Simulation summary

Calculations on ZrTe5 (Cmcm) with r²SCAN+rVV10 yield an exfoliation energy of 16.5 meV/Å², a per-atom exfoliation energy of 76 meV atom⁻¹, a monolayer WF of 4.48 eV, a geometric thickness of one layer (without vdW radii) of 5.36 Å and a bulk layer spacing d of 7.40 Å. Calculations on a (001)-oriented surface of GdSO₅H (#14) (O-terminated, with H, 2 O and S beneath) with r²SCAN yield a calculated surface electronic gap of 3.83 eV. Calculations on a (110)-oriented surface of Heusler SnCuRh₂ (#225) (SnCuRh2-terminated, with SnCuRh2 beneath) with r²SCAN yield a Δz of surface Rh (positive away from the slab center) of -0.10 Å, a Δz of surface Cu (positive away from the slab center) of 0.00 Å and a Δz of surface Sn (positive away from the slab center) of 0.11 Å. Calculations on silicon at the gallium position in Ga₄HgSb₄Te (#160) (site 3a at 0 0 0.4, in the growth that favours it most) with r²SCAN+rVV10 with HSE06 band edges yield a formation energy (E_F = E_g/2) of 0.61 eV. Calculations on the (010) surface of Zn5Al3 (Cmmm) (ending in Zn2Al2 over Zn3Al) with r²SCAN yield a work function φ of 4.5 eV. With r²SCAN, we obtain for the (101) surface of SrZnPF (P4/nmm) (ending in P over ZnF, from the bulk band edges) a CBM depth below vacuum of 3.4 eV. With HSE06, we obtain for H on O's site in HfO2 (Pca21) (site 4a at 0.23 0.96 0.75) (remark: further charges may be stable) an ε(+/-) − E_v of 4.94 eV and an E_c − ε(+/-) of 1.14 eV. With r²SCAN+rVV10 with HSE06 band edges, we obtain for La on Bi's site in BiI3 (P-31m) (remark: further charges may be stable) an ε(0/2-) − E_v of 2.77 eV and an E_c − ε(0/2-) of 0.11 eV. Calculations on a (001)-oriented surface of In₂AuEu (#63) (In-terminated, with EuAu beneath) with r²SCAN yield a Δz of surface In (positive away from the slab center) of -0.06 Å. Calculations on a (110)-oriented surface of Ta₂Ge (#140) (terminated by a half-occupied layer of Ge, with Ta beneath) with r²SCAN yield a half the trace of the surface stress tensor (tensile positive) of 4.6 N/m. With r²SCAN, we obtain for a (112̄0)-oriented surface of Tb₃WO₉B (#173) (Tb-terminated, with TbO₂ beneath, from the bulk band edges) (remark: 4f levels left out) a CBM depth below vacuum of 2.0 eV. Calculations on a (210)-oriented surface of SnPtTe (#198) (Te-terminated, with Pt beneath, from the bulk band edges) with r²SCAN yield an E_vac − E_VBM of 4.9 eV. With r²SCAN+rVV10 with HSE06 band edges, we obtain for fluorine at the oxygen position in Au₂O₇Se₂ (#32) (site 2a at 0 0 0.69) (remark: further charges may be stable) a photoluminescence linewidth at 300 K for recombination of a valence-band hole with the defect in charge state 0 of 0.49 eV. With r²SCAN, we obtain for aluminum at the zirconium position in monoclinic ZrO₂ (remark: the host may rearrange around Al_Zr(+1)) an ε(+/0) − E_v of 0.00 eV. With r²SCAN, we obtain for a (110)-oriented surface of cubic double perovskite GaSr₂SbO₆ (terminated by a half-occupied layer of O, with Sr₂GaSbO₂ beneath) a calculated surface electronic gap of 1.33 eV. Calculations on Sc5AsS4 (Immm) with r²SCAN yield a calculated bandgap of 0.0 eV.